Calculated properties

r2SCAN predicts that RbGaH2 [Pnma] has a size of the Ga NMR quadrupolar coupling CQ of 23.1 MHz and a Ga NQR frequency ν_NQR (highest line) of 12.1 MHz.